Q: What does DFT-r2SCAN give for Fe₂Pt (I4/mmm)?
A: The bulk modulus is 197 GPa.

Q: What does DFT-r2SCAN give for Mo₂₄Se₃₁ (P1̄)?
A: The bulk modulus is 34 GPa.

Task: estimate the DFT-r2SCAN result for BeAl₂Ge₂O₈ (I4₁/acd).
Answer: bulk modulus 207 GPa

Q: What does r²SCAN+rVV10 give for Al2TeSe2 (Cc)?
A: The bulk modulus is 35 GPa.